DFT results

Cd4SnSe5 [I-4]
functional: r2SCAN
remark: doubtful
direction-averaged hole mass mh (harmonic mean): 5.529 m0

Y2O3 (yttrium(III) oxide) [Pbcn]
functional: SevenNet-0 (machine-learned potential)
structural energy difference relative to the Ia-3 form: 63.61 meV/atom

dry ice (carbon dioxide)
functional: HSE06+D3
a-axis lattice constant: 5.677 Å
density: 1.597 g/cm3
average nearest-neighbour interatomic distance: 1.162 Å
shortest C–neighbor distance in the first coordination shell: 1.162 Å
longest C bond length in the first coordination shell: 1.162 Å
observed: a = 5.641 Å (cubic), density = 1.53 g/cm³ (solid)

Zn2Sc3AlO8 [R-3m]
functional: PBEsol
heat of formation: -2.90 eV/atom

AlPSe [P2_1/m]
functional: MACE-MPA-0+D3(BJ) (machine-learned potential)
heat of formation: -0.47 eV/atom

Sc5HfN5 [C2/m]
functional: WC
density of states within about 0.4 eV of the Fermi energy: 0.287 states/eV per atom

Ba2Nb5O9 [P4/mmm], +2.25% biaxial strain in the (100) plane
functional: HSE06
density of states within about 0.4 eV of the Fermi energy: 0.114 states/eV per atom
energy difference ΔE with respect to the unstrained lattice: 16.68 meV/atom
average in-plane stress (σxx + σyy)/2 (tensile > 0): 8.437 GPa

C5H5FIN [P2_1/m]
functional: LDA
remark: doubtful
electron effective mass: 2.41 m0

Pb4Se3Te [Pmmm]
functional: PBEsol
density: 8.341 g/cm3
average nearest-neighbour interatomic distance: 3.064 Å

Cs4MgAs2 [R-3m]
functional: SevenNet-0 (machine-learned potential)
average volume per atom: 50.2 Å³ per atom

In5P3Sb2 [Imm2], +4.5% biaxial strain in the (001) plane, other dimensions held
functional: r2SCAN
theoretical energy band gap: 0.00 eV

Co3Ag4Cu [P2/m], +1% biaxial strain in the (001) plane
functional: PBEsol
longest Co bond length in the first coordination shell: 2.841 Å
strain component in the direction normal to (001): -0.798 %

ScTi2VO6 [R3], R3 order with 62% unlike pairs
functional: PBEsol
remark: doubtful
E − E(R3 order, 100% unlike pairs): -2.236 meV/atom

monoclinic digallium triselenide, +5.4% shear strain between [100] and [010]
functional: HSE06
theoretical energy band gap: 2.08 eV
observed: unstrained Ga2Se3 (β, Cc): band gap = 1.98 eV (300 K, electrical)

CoNi5 [Cmmm]
functional: BEEF-vdW
remark: doubtful: it includes the strain energy of another functional's geometry
heat of formation: 0.03 eV/atom

Zr2Pt2S7Se [Cm], at 4 GPa
functional: HSE06
theoretical lowest direct bandgap: 1.654 eV